TPSS run on trigonal Ni2Ga2Al (P-3m1, #164), (0001)-plane biaxial strain: -0.5% finished: density of states within about 0.2 eV of the Fermi level = 0.271 states/eV per atom